First-principles data

rhombohedral AsB4PSb2 in R3m / PBEsol (remark: doubtful) / average ε∞ 10.68 / directionally averaged long-wavelength refractive index 3.268